Calculated properties

## hafnium disulphide (HfS2) in P63mc, nanosheet, 1L nanosheet
r2SCAN+rVV10 results
ionization potential: 6.67 eV